Simulation summary

Calculations on LiGeBiSe3 (P3m1) with MACE-MPA-0 (machine-learned potential) yield a lowest q = 0 optical phonon frequency ν_opt (minus sign if imaginary) of 50.56 cm⁻¹.
Calculations on Pt10SnPb (Pmmm) with r2SCAN+rVV10 yield a heat of formation of -0.14 eV per atom.